At the DFT-HSE06 level, Mg2Pb2P3As [C2] (on the lattice of Mg2Sn2P3As) shows a calculated band gap Eg of 1.12 eV. At the DFT (LDA) level, HfPtCuIn [F-43m] shows a calculated band gap Eg of 0.00 eV. According to DFT (LDA), Li3Dy [Fm-3m] (remark: doubtful: the run may have ended in a false, metastable or unconverged electronic or spin state) has a density of electronic states g(E) within roughly 0.2 eV on either side of the Fermi level of 5.558 states/eV per atom, an avg. Fermi velocity vF of 0.694 10⁵ m/s and a spin polarization around the Fermi energy of -80.12 %. At the PBEsol+DMFT level, CdCr2VO6 [R3] (+2% uniaxial strain along [11-20]) shows a largest lasting magnetic moment of any d shell in the paramagnetic regime of 2.911 μB and a largest instantaneous d-electron local moment of 3.057 μB. At the DFT-PBEsol level, orthorhombic ZnGeN2 [Pna21] (+2% uniaxial strain parallel to [001]) shows a conduction-band effective mass of 0.17 m₀. At the DFT-r2SCAN level, MnPd [P4/mmm] (+3% equibiaxial strain in (001)) (remark: not the ground state; doubtful: it relaxed to a cell whose proportions differ from the given one's by over 8%) shows a density of electronic states g(E) within roughly 0.2 eV on either side of the Fermi level of 0.442 states/eV per atom, an avg. Fermi velocity vF of 6.792 10⁵ m/s, a spin polarization around the Fermi energy of -35.13 %, a maximum spin magnetic moment on a single atom of 4.151 μB, an E_strained − E_unstrained of 0.685 meV/atom and an average of the two in-plane principal stresses (tension taken as positive) of -1.602 GPa. When unstrained MnPd (CuAuI type, P4/mmm) is measured, the ordered moment is 4.4 μB (for Mn, 298 K, neutron diffraction). At the DFT-PBEsol level, LaMn2Sn2N [Cmmm] (on the lattice of LaMn2Ge2N) shows a maximum spin magnetic moment on a single atom of 1.871 μB. At the DFT-PBEsol level, RbLiMoO4 [P63] (remark: without LO-TO splitting) shows a highest phonon wavenumber at q = 0 (without LO–TO splitting) of 923 cm^-1.